Simulation summary

## Cs2SnGeBr4Cl2 (space group Pmmm)
WC results
remark: doubtful: it includes the strain energy of another functional's geometry
enthalpy of mixing ΔH_mix from the P4/mmm end members Cs2SnGeBr6 and Cs2SnGeCl6: 8.753 meV per atom

## Cs2SnGeBrCl5 (space group Pmmm)
WC results
remark: doubtful: it includes the strain energy of another functional's geometry
enthalpy of mixing ΔH_mix from the P4/mmm end members Cs2SnGeBr6 and Cs2SnGeCl6: -3.469 meV per atom

## Cs2SnGeBr3Cl3 (space group Pmmm)
r2SCAN meta-GGA results
remark: doubtful: it includes the strain energy of another functional's geometry
enthalpy of mixing ΔH_mix from the P4/mmm end members Cs2SnGeBr6 and Cs2SnGeCl6: -2.829 meV per atom